Simulation summary

Crystal  Space group  System  Theory  Binding energy with respect to the top of the valence band [eV]  Core-electron binding energy shift (ΔCEBE) [eV]  Core-level binding energy shift due to initial-state effects [eV]  Final-state part of the XPS binding energy shift [eV]
wurtzite AlN  P63mc  Al 2p core level, reference: aluminium, in space group 225  r2SCAN meta-GGA  71.38  -1.32  -3.21  1.89